Simulation summary

Formula & Space group & System & Method & Remark & CBM effective mass [m₀] & measured \\
\hline
rhombohedral S & R-3 & +2.25% biaxial strain in the (0001) plane & HSE06+D3 & - & 1.29 & - \\
Mg$_2$PN$_3$ & Cmc2$_1$, orthorhombic & - & PBEsol & - & 0.39 & - \\
InGaMgO4 & R3m & - & revTPSS & - & 0.23 & - \\
KBe$_4$As$_3$ & P4/mmm, tetragonal & - & PBEsol & - & 0.39 & - \\
KPH & P1, triclinic & -3% uniaxial strain along [100] & HSE06 & - & 0.48 & - \\
MgHg$_2$ZnTe$_4$ & P$\bar{4}$m2, tetragonal & +0.5% uniaxial strain along [001] & HSE06 & - & 0.08 & - \\
Na2CO3 & P21/m & - & PBEsol & - & 0.60 & - \\
RbAgF$_6$ & R$\bar{3}$, rhombohedral & - & r2SCAN+rVV10 & doubtful & 5.14 & - \\
rutile SnO$_2$ & - & -1.5% biaxial strain in the (100) plane & GLLB-SC & - & 0.27 & unstrained SnO2 (P42/mnm): electron mass 0.3 m_e (density-of-states) \\
α-HgS & - & at 1.5 GPa & PBEsol+D3(BJ) & - & 0.70 & HgS (β, F-43m) at ambient pressure: electron mass 0.028 m_e \\
Ca$_4$As$_2$BrI & R$\bar{3}$m, rhombohedral & - & PBEsol & - & 0.42 & - \\
As$_2$OS$_2$ & C2/m, monoclinic & - & rev-vdW-DF2 & - & 0.43 & - \\